Computed values

Formula & Space group & Case & Functional & Remark & Ionization energy [eV] \\
\hline
CsNa2TaS4 & I-42m & (100) surface, 7.2 Å film & DFT-PBEsol & - & 5.90 \\
PdGeS3 & Cmc2_1, no. 36 & isolated sheet, 3-layer-thick film & DFT-HSE06 & doubtful: the cell may not be fully relaxed & 6.15 \\
BeAs2 & P2_1/c, no. 14 & (001) slab, film thickness 11.0 Å & DFT-PBEsol & - & 5.16 \\
MgZn3Te4 & - & (11-20) slab, approx. thickness 11 Å, O instead of the outermost Te & DFT-r2SCAN & - & 5.42 \\